DFT results

At the DFT (r2SCAN) level, tetragonal BiCu4Ba2Sb3 (P-4m2, tetragonal) shows a shear modulus G of 28.5 GPa, a Young's modulus E of 74.0 GPa, a negative ratio of transverse to axial strain of 0.30, a theoretical density of 7.60 g/cc, a bulk modulus B of 61.7 GPa and a universal anisotropy of 0.24. At the DFT (r2SCAN) level, CaSc3Ga4 (P4/mmm) shows a shear modulus G of 37.1 GPa, a Young's modulus E of 94.8 GPa, a negative ratio of transverse to axial strain of 0.28, a theoretical density of 4.76 g/cc, a bulk modulus B of 71.2 GPa and a universal anisotropy of 3.3. At the DFT (r2SCAN) level, monoclinic SnCu3Cs2F12 (P21/c, monoclinic) shows a shear modulus G of 18.9 GPa, a Young's modulus E of 47.6 GPa, a negative ratio of transverse to axial strain of 0.26, a theoretical density of 4.52 g/cc, a bulk modulus B of 32.1 GPa and a universal anisotropy of 0.38. At the DFT (r2SCAN) level, monoclinic In3Ba2Ge2 (C2/m, monoclinic) shows a shear modulus G of 17.2 GPa, a Young's modulus E of 44.2 GPa, a negative ratio of transverse to axial strain of 0.28, a theoretical density of 6.12 g/cc, a bulk modulus B of 32.6 GPa and a universal anisotropy of 1.1. According to DFT (r2SCAN), tetragonal Mo3Ta3N4 (P4mm, tetragonal) has a shear modulus G of 179 GPa, a Young's modulus E of 455 GPa, a negative ratio of transverse to axial strain of 0.27, a theoretical density of 12.7 g/cc, a bulk modulus B of 329 GPa and a universal anisotropy of 0.37. According to r²SCAN+rVV10, orthorhombic AgCs2Cl3 (Pnma, orthorhombic) has a shear modulus G of 7.6 GPa, a Young's modulus E of 20.2 GPa, a negative ratio of transverse to axial strain of 0.32, a theoretical density of 3.94 g/cc, a bulk modulus B of 18.9 GPa and a universal anisotropy of 0.40. At the DFT (r2SCAN) level, orthorhombic PtZr4C2 (Cmcm, orthorhombic) shows a shear modulus G of 99.1 GPa, a Young's modulus E of 251 GPa, a negative ratio of transverse to axial strain of 0.27, a theoretical density of 8.41 g/cc, a bulk modulus B of 179 GPa and a universal anisotropy of 0.08. According to r²SCAN+rVV10, orthorhombic Hg3Ta2SO4F10 (Fdd2, orthorhombic) has a shear modulus G of 10.3 GPa, a Young's modulus E of 27.8 GPa, a negative ratio of transverse to axial strain of 0.34, a theoretical density of 6.67 g/cc, a bulk modulus B of 26.6 GPa and a universal anisotropy of 2.9. At the DFT (r2SCAN) level, BaPtZn2 (Cmcm) shows a shear modulus G of 22.2 GPa, a Young's modulus E of 58.6 GPa, a negative ratio of transverse to axial strain of 0.32, a theoretical density of 8.22 g/cc, a bulk modulus B of 53.1 GPa and a universal anisotropy of 0.76. According to DFT (r2SCAN), PdAuIn4 (P4/mmm) has a shear modulus G of 27.1 GPa, a Young's modulus E of 73.2 GPa, a negative ratio of transverse to axial strain of 0.35, a theoretical density of 9.32 g/cc, a bulk modulus B of 81.3 GPa and a universal anisotropy of 0.06. At the DFT (r2SCAN) level, tetragonal NiScAs2 (P4/nmm, tetragonal) shows a shear modulus G of 50.2 GPa, a Young's modulus E of 130 GPa, a negative ratio of transverse to axial strain of 0.29, a theoretical density of 6.42 g/cc, a bulk modulus B of 105 GPa and a universal anisotropy of 0.10. According to DFT (r2SCAN), CuAl2Se3S (P1) has a shear modulus G of 16.6 GPa, a Young's modulus E of 43.9 GPa, a negative ratio of transverse to axial strain of 0.32, a theoretical density of 3.99 g/cc, a bulk modulus B of 39.6 GPa and a universal anisotropy of 1.6. According to r²SCAN+rVV10, monoclinic TaAgBaS4 (P21/m, monoclinic) has a shear modulus G of 13.6 GPa, a Young's modulus E of 35.5 GPa, a negative ratio of transverse to axial strain of 0.31, a theoretical density of 5.14 g/cc, a bulk modulus B of 26.3 GPa and a universal anisotropy of 2.5. At the DFT (r2SCAN) level, trigonal Cu2ZrP2 (P-3m1, trigonal) shows a shear modulus G of 67.0 GPa, a Young's modulus E of 173 GPa, a negative ratio of transverse to axial strain of 0.29, a theoretical density of 6.04 g/cc, a bulk modulus B of 138 GPa and a universal anisotropy of 0.55. At the DFT (r2SCAN) level, cubic IrMn4Mo (F-43m, cubic) shows a shear modulus G of 107 GPa, a Young's modulus E of 266 GPa, a negative ratio of transverse to axial strain of 0.25, a theoretical density of 11 g/cc, a bulk modulus B of 175 GPa and a universal anisotropy of 0.00. At the DFT (r2SCAN) level, rhombohedral RhTi3Zr2 (R-3m, rhombohedral) shows a shear modulus G of 51.2 GPa, a Young's modulus E of 136 GPa, a negative ratio of transverse to axial strain of 0.33, a theoretical density of 6.48 g/cc, a bulk modulus B of 131 GPa and a universal anisotropy of 0.38.